1. HfGeO4 (I4_1/a, no. 88), valence-band holes: r2SCAN with spin–orbit coupling Seebeck coefficient at 300 K and a carrier concentration of 1e+18 cm⁻³ 771 uV/K, Seebeck coefficient at 300 K and a carrier concentration of 1e+19 cm⁻³ 573 uV/K, Seebeck coefficient at 300 K and a carrier concentration of 1e+20 cm⁻³ 376 uV/K, Seebeck coefficient at 300 K and a carrier concentration of 1e+21 cm⁻³ 186 uV/K
2. rock-salt TbN, valence-band holes: r2SCAN with spin–orbit coupling (remark: The undoped crystal's own electrons and holes change the coefficient by 10 μV/K or more up to 10¹⁹ per cm³ at 600 K and up to 10²⁰ at 900 K, and the second set's often at heavier doping and lower temperature too. Those values, of which some even have their sign reversed, hang on the gap, and on giving electrons and holes the same relaxation time. r2SCAN usually makes a gap too narrow. In the DFT code and without spin-orbit coupling, HSE06 gives these bands a gap of 0.79 eV) Seebeck coefficient at 300 K and a carrier concentration of 1e+18 cm⁻³ 466 uV/K, Seebeck coefficient at 300 K and a carrier concentration of 1e+19 cm⁻³ 278 uV/K, Seebeck coefficient at 300 K and a carrier concentration of 1e+20 cm⁻³ 122 uV/K, Seebeck coefficient at 300 K and a carrier concentration of 1e+21 cm⁻³ 61 uV/K
3. Ba3Ag2Te4 (C2/m, no. 12), valence-band holes: HSE06 with spin–orbit coupling Seebeck coefficient at 300 K and a carrier concentration of 1e+18 cm⁻³ 434 uV/K, Seebeck coefficient at 300 K and a carrier concentration of 1e+19 cm⁻³ 250 uV/K, Seebeck coefficient at 300 K and a carrier concentration of 1e+20 cm⁻³ 120 uV/K, Seebeck coefficient at 300 K and a carrier concentration of 1e+21 cm⁻³ 35 uV/K
4. C3H9Li2NO7S (P-1, no. 2), valence-band holes: r2SCAN with spin–orbit coupling (remark: The holes are so heavy that they may hop rather than move in bands, which the calculation assumes) Seebeck coefficient at 300 K and a carrier concentration of 1e+18 cm⁻³ 772 uV/K, Seebeck coefficient at 300 K and a carrier concentration of 1e+19 cm⁻³ 574 uV/K, Seebeck coefficient at 300 K and a carrier concentration of 1e+20 cm⁻³ 376 uV/K, Seebeck coefficient at 300 K and a carrier concentration of 1e+21 cm⁻³ 177 uV/K
5. SrAg4Sb2 (R-3m), holes: r2SCAN with spin–orbit coupling (remark: The undoped crystal's own electrons and holes change the coefficient by 10 μV/K or more up to 10²¹ per cm³ at 300 K, up to 10²¹ at 600 K and up to 10²¹ at 900 K, and the second set's often at heavier doping and lower temperature too. Those values, of which some even have their sign reversed, hang on the overlap, and on giving electrons and holes the same relaxation time. r2SCAN can close a real gap. HSE06 gives these bands no gap) Seebeck coefficient at 300 K and a carrier concentration of 1e+18 cm⁻³ -10 uV/K, Seebeck coefficient at 300 K and a carrier concentration of 1e+19 cm⁻³ -10 uV/K, Seebeck coefficient at 300 K and a carrier concentration of 1e+20 cm⁻³ -10 uV/K, Seebeck coefficient at 300 K and a carrier concentration of 1e+21 cm⁻³ 1 uV/K
6. Zn2Te3O8 (C2/c), holes: r2SCAN with spin–orbit coupling (remark: The holes are so heavy that they may hop rather than move in bands, which the calculation assumes) Seebeck coefficient at 300 K and a carrier concentration of 1e+18 cm⁻³ 768 uV/K, Seebeck coefficient at 300 K and a carrier concentration of 1e+19 cm⁻³ 570 uV/K, Seebeck coefficient at 300 K and a carrier concentration of 1e+20 cm⁻³ 371 uV/K, Seebeck coefficient at 300 K and a carrier concentration of 1e+21 cm⁻³ 173 uV/K
7. antiperovskite Ba3SnO, negative charge carriers (e⁻): r2SCAN with spin–orbit coupling (remark: The undoped crystal's own electrons and holes change the coefficient by 10 μV/K or more up to 10¹⁹ per cm³ at 300 K, up to 10²⁰ at 600 K and up to 10²⁰ at 900 K, and the second set's often at heavier doping and lower temperature too. Those values, of which some even have their sign reversed, hang on the overlap, and on giving electrons and holes the same relaxation time. r2SCAN can close a real gap. HSE06 gives these bands a gap of 0.04 eV) Seebeck coefficient at 300 K and a carrier concentration of 1e+18 cm⁻³ -11 uV/K, Seebeck coefficient at 300 K and a carrier concentration of 1e+19 cm⁻³ -72 uV/K, Seebeck coefficient at 300 K and a carrier concentration of 1e+20 cm⁻³ -70 uV/K, Seebeck coefficient at 300 K and a carrier concentration of 1e+21 cm⁻³ -40 uV/K
8. SrCaZnP2 (Cmc2_1, no. 36), negative charge carriers (e⁻): r2SCAN with spin–orbit coupling (remark: The undoped crystal's own electrons and holes change the coefficient by 10 μV/K or more up to 10¹⁸ per cm³ at 600 K and up to 10¹⁹ at 900 K, and the second set's often at heavier doping and lower temperature too. Those values hang on the gap, and on giving electrons and holes the same relaxation time. r2SCAN usually makes a gap too narrow. HSE06 gives these bands a gap of 0.99 eV) Seebeck coefficient at 300 K and a carrier concentration of 1e+18 cm⁻³ -507 uV/K, Seebeck coefficient at 300 K and a carrier concentration of 1e+19 cm⁻³ -310 uV/K, Seebeck coefficient at 300 K and a carrier concentration of 1e+20 cm⁻³ -118 uV/K, Seebeck coefficient at 300 K and a carrier concentration of 1e+21 cm⁻³ -14 uV/K
9. Ru2Ge3 (P-4c2, no. 116), valence-band holes: r2SCAN with spin–orbit coupling (remark: The undoped crystal's own electrons and holes change the coefficient by 10 μV/K or more up to 10¹⁸ per cm³ at 600 K and up to 10¹⁹ at 900 K, and the second set's often at heavier doping and lower temperature too. Those values hang on the gap, and on giving electrons and holes the same relaxation time. HSE06 gives these bands a gap of 0.78 eV) Seebeck coefficient at 300 K and a carrier concentration of 1e+18 cm⁻³ 351 uV/K, Seebeck coefficient at 300 K and a carrier concentration of 1e+19 cm⁻³ 166 uV/K, Seebeck coefficient at 300 K and a carrier concentration of 1e+20 cm⁻³ 47 uV/K
10. δ-Y2S3, negative charge carriers (e⁻): r2SCAN with spin–orbit coupling Seebeck coefficient at 300 K and a carrier concentration of 1e+18 cm⁻³ -466 uV/K, Seebeck coefficient at 300 K and a carrier concentration of 1e+19 cm⁻³ -271 uV/K, Seebeck coefficient at 300 K and a carrier concentration of 1e+20 cm⁻³ -102 uV/K, Seebeck coefficient at 300 K and a carrier concentration of 1e+21 cm⁻³ -24 uV/K
11. wurtz-stannite AgCd2GaSe4, valence-band holes: r2SCAN with spin–orbit coupling (remark: The undoped crystal's own electrons and holes change the coefficient by 10 μV/K or more up to 10¹⁸ per cm³ at 900 K, and the second set's often at heavier doping and lower temperature too. Those values hang on the gap, and on giving electrons and holes the same relaxation time. r2SCAN usually makes a gap too narrow. HSE06 gives these bands a gap of 1.46 eV) Seebeck coefficient at 300 K and a carrier concentration of 1e+18 cm⁻³ 472 uV/K, Seebeck coefficient at 300 K and a carrier concentration of 1e+19 cm⁻³ 282 uV/K, Seebeck coefficient at 300 K and a carrier concentration of 1e+20 cm⁻³ 132 uV/K, Seebeck coefficient at 300 K and a carrier concentration of 1e+21 cm⁻³ 44 uV/K
12. RbScCr2O8 (C2/m), holes: r2SCAN with spin–orbit coupling Seebeck coefficient at 300 K and a carrier concentration of 1e+18 cm⁻³ 683 uV/K, Seebeck coefficient at 300 K and a carrier concentration of 1e+19 cm⁻³ 485 uV/K, Seebeck coefficient at 300 K and a carrier concentration of 1e+20 cm⁻³ 289 uV/K, Seebeck coefficient at 300 K and a carrier concentration of 1e+21 cm⁻³ 109 uV/K
13. ordered Mg0.125Cd0.875O (P3m1, no. 156), negative charge carriers (e⁻): r2SCAN with spin–orbit coupling (remark: The undoped crystal's own electrons and holes change the coefficient by 10 μV/K or more up to 10¹⁸ per cm³ at 600 K and up to 10¹⁹ at 900 K, and the second set's often at heavier doping and lower temperature too. Those values hang on the gap, and on giving electrons and holes the same relaxation time. r2SCAN usually makes a gap too narrow. HSE06 gives these bands a gap of 1.45 eV) Seebeck coefficient at 300 K and a carrier concentration of 1e+18 cm⁻³ -238 uV/K, Seebeck coefficient at 300 K and a carrier concentration of 1e+19 cm⁻³ -88 uV/K, Seebeck coefficient at 300 K and a carrier concentration of 1e+20 cm⁻³ -28 uV/K
14. Ca2AlNbO6 (P21/c), holes: HSE06 with spin–orbit coupling Seebeck coefficient at 300 K and a carrier concentration of 1e+18 cm⁻³ 782 uV/K, Seebeck coefficient at 300 K and a carrier concentration of 1e+19 cm⁻³ 584 uV/K, Seebeck coefficient at 300 K and a carrier concentration of 1e+20 cm⁻³ 386 uV/K, Seebeck coefficient at 300 K and a carrier concentration of 1e+21 cm⁻³ 197 uV/K
15. YAl3N4 (Cm, no. 8), valence-band holes: HSE06 with spin–orbit coupling Seebeck coefficient at 300 K and a carrier concentration of 1e+18 cm⁻³ 686 uV/K, Seebeck coefficient at 300 K and a carrier concentration of 1e+19 cm⁻³ 488 uV/K, Seebeck coefficient at 300 K and a carrier concentration of 1e+20 cm⁻³ 290 uV/K, Seebeck coefficient at 300 K and a carrier concentration of 1e+21 cm⁻³ 99 uV/K
16. BaBiVO5 (P-1, no. 2), negative charge carriers (e⁻): r2SCAN with spin–orbit coupling Seebeck coefficient at 300 K and a carrier concentration of 1e+18 cm⁻³ -679 uV/K, Seebeck coefficient at 300 K and a carrier concentration of 1e+19 cm⁻³ -481 uV/K, Seebeck coefficient at 300 K and a carrier concentration of 1e+20 cm⁻³ -286 uV/K, Seebeck coefficient at 300 K and a carrier concentration of 1e+21 cm⁻³ -111 uV/K